lone Y atom on a substrate-free pristine 1T-SnS2 single layer, at its final position after adsorption by r²SCAN+rVV10 -> Bader charge of Y 1.84 e, shortest Y-S distance 2.56 Å, shortest Y-Sn distance 2.92 Å
excess Y atom in non-crystalline Si4O5N2, in the 0 charge state, mean over the most stable site of each cell by DFT (r2SCAN) (remark: a learned potential made the glass; an electronic state is unsure) -> Bader charge of Y 1.66 e, net spin moment 1 μB
excess Y atom in non-crystalline InGaZnO4, in the +3 charge state, mean over the most stable site of each cell by DFT (r2SCAN) (remark: a learned potential made the glass) -> Bader charge of Y 2.28 e, net spin moment 0 μB
interstitial Y atom in amorphous hydrogenated silicon nitride, a-SiN:H, containing 20 at.% H, charge q = +1, average of all cells by DFT (r2SCAN) (remark: the glass is a bond-switching model) -> Bader charge of Y (at the transition state of migration) 2.13 e, net spin moment (at the transition state of migration) 0 μB, distance from Y to its nearest atom (at the transition state of migration) 2.16 Å, strain energy of the glass (at the transition state of migration) 7.12 eV
excess Y atom in non-crystalline Al2O3, in the +3 charge state, mean over the most stable site of each cell by DFT (r2SCAN) (remark: a learned potential made the glass) -> Bader charge of Y 2.27 e, net spin moment 0 μB
cubic yttrium sesquioxide [#206], Al incorporated on the Y sublattice (Al_Y), charge 0, on the Y site with 6 O at 2.25 to 2.33 Å, atom: Y with 6 O at 2.22 to 2.45 Å, 3.9 Å from the defect by DFT (r2SCAN) -> Bader charge of Y (ground state) 2.20 e, change in the Bader charge of Y (from the perfect crystal) 0.00 e
Pt (platinum) [#225], Pt-site Y at the (111) ISF by DFT (r2SCAN) -> Bader charge of Y (on the site nearest the fault plane) 1.76 e, distance from Y to its nearest atom (on the site nearest the fault plane) 2.828 Å, Bader charge of Y (far from the fault) 1.75 e, distance from Y to its nearest atom (far from the fault) 2.813 Å, relaxation volume (far from the fault) 7.5 Å³
lone yttrium atom on a free-standing one-layer 1H-MoS2 membrane with one missing S atom in the top face, adsorbed from below by r²SCAN+rVV10 -> Bader charge of Y 1.75 e, Hirshfeld moment of Y 0.25 μB, net spin moment 1 μB, shortest Y-S distance 2.44 Å, shortest Y-Mo distance 3.45 Å
excess Y atom in non-crystalline SiO2, in the +3 charge state, mean over the most stable site of each cell by DFT (r2SCAN) (remark: a learned potential made the glass) -> Bader charge of Y 2.37 e, net spin moment 0 μB
InP (indium monophosphide) [#216], Y substituting for In at the (111) coherent twin boundary, rotation twin, q = 0 by r²SCAN (VASP) -> Bader charge of Y (on the site nearest the fault plane) 1.8 e, shortest Y-P distance (on the site nearest the fault plane) 2.686 Å, displacement of Y off its site (on the site nearest the fault plane) 0.01 Å, Bader charge of Y (far from the fault) 1.8 e, shortest Y-P distance (far from the fault) 2.688 Å, displacement of Y off its site (far from the fault) 0.00 Å
Y adatom on free-standing single-layer hexagonal BN with a four-atom vacancy (one N plus its three nearest neighbours) whose 6 rim atoms are singly H-terminated, at its final position after adsorption by r²SCAN+rVV10 -> Bader charge of Y 0.32 e, Hirshfeld moment of Y 0.77 μB, net spin moment 1 μB, shortest Y-B distance 2.62 Å, shortest Y-N distance 2.62 Å